Simulation summary

## YFe8Al4 in I4/mmm, no. 139
r2SCAN results
hyperbolic spectral bandwidth Δ(ħω): 0.00 eV
mean interband ε″ (800–2500 nm): 53

## PdPt9Sb2 in P4/mmm, no. 123
r2SCAN results
compression modulus: 211 GPa

## SrMg2Zn2Ga2 in R-3m, no. 166
r2SCAN results
CIELAB lightness: 80
a*: -4
CIELAB b*: -4
colour coordinate C* (CIELAB): 5

## BaPd3Te2 in C2/m, no. 12
r2SCAN results
density of electronic states at εF: 0.47 per eV per atom

## LaHf2F11 in Ibam
r2SCAN results
single-crystal elastic constant C11: 192 GPa
single-crystal elastic constant C12: 68.1 GPa
single-crystal elastic constant C13: 51.1 GPa
single-crystal elastic constant C22: 159 GPa
single-crystal elastic constant C23: 68.1 GPa
single-crystal elastic constant C33: 96.7 GPa

## ZnMn3O(PO4)3 in P21/m, no. 11
HSE06 results
largest absolute integrated magnetization in any Mn atomic sphere: 3.43 μ_B

## YRh2B2 in I4/mmm, no. 139
r2SCAN results
NN Rh–B separation: 2.15 Å
NN Y–B separation: 3.03 Å

## Sr5SnTe6 in C2/m
r²SCAN+rVV10 results
VB1–VB2 splitting: 0.21 eV

## Ba6Rh2IBr3 in C2/m
r²SCAN+rVV10 results
5d-projected local density of states at the Fermi level per eV per barium atom: 0.79
4d-projected local density of states at the Fermi level per eV per rhodium atom: 0.14
5p-projected local density of states at the Fermi level per eV per iodine atom: 0.035
4p-projected local density of states at the Fermi level per eV per bromine atom: 0.066

## Ta2NiSe5 in Cmcm, no. 63
r²SCAN+rVV10 results
bulk resistivity times mean free path along the axis where the product is largest: 633 ×10⁻¹⁶ Ω m²

## ScHfIr in Pnma, no. 62
r2SCAN results
calculated energy band gap: 0.00 eV

## Sc7GaI12 in R-3, no. 148
r²SCAN+rVV10 results
heat of formation: -1.27 eV atom⁻¹

## Bi4V2O11 in P21/c, no. 14
r2SCAN results
hole mass mh at 9 degrees from [10−1]: 3.9 m0
mh* (20° from c*): 7.1 m0
m*h,b: 23 m0

## CaMg7 in Fm-3m, no. 225
r2SCAN results
heat of formation: 0.04 eV atom⁻¹

## V4Mo3Rh in Pmmm, no. 47
r2SCAN results
hyperbolic spectral bandwidth Δ(ħω): 0.00 eV
mean interband ε″ (800–2500 nm): 71

## C13H13BrN2O4 in P-1
r²SCAN+rVV10 results
principal EFG component Vzz at the Br site: 71.6 ×10²¹ V/m²
bromine electric field gradient (EFG) asymmetry parameter: 0.16
size of the Br NMR quadrupolar coupling CQ: 535 MHz
highest Br NQR frequency: 268 MHz

## Ti5TaC6 in C2/m, no. 12
r2SCAN results
CIELAB lightness: 73
a*: 1
CIELAB b*: -1
colour coordinate C* (CIELAB): 1

## LaAg2Al in Pnma, no. 62
r2SCAN results
bulk resistivity times mean free path along the axis where the product is largest: 31.7 ×10⁻¹⁶ Ω m²

## Y3InO in I4/mmm, no. 139
r2SCAN results
ε2^inter(3 eV): 9.2
ε2^inter(5 eV): 6.7

## C15H14F3N3O3 in P-1, no. 2
r²SCAN+rVV10 results
heat of formation: -0.29 eV atom⁻¹

## Ba3Sr2Au2 in C2/m, no. 12
r2SCAN results
net μ_spin (SOC): 0.34 μB per formula unit

## Nd6N3S4Br in Pnma, no. 62
r2SCAN results
heat of formation: -2.11 eV atom⁻¹

## WFe2B4 in Immm, no. 71
r2SCAN results
absorption cross section per particle volume (C_abs/V) for a small sphere immersed in water, 400 to 700 nm: 12 μm²/μm³
absorption cross section per particle volume (C_abs/V) for a small sphere immersed in water, 700 to 1350 nm: 4.6 μm²/μm³

## TlGeSbO6 in P-31c, no. 163
r2SCAN results
electron band mass: 0.18 m0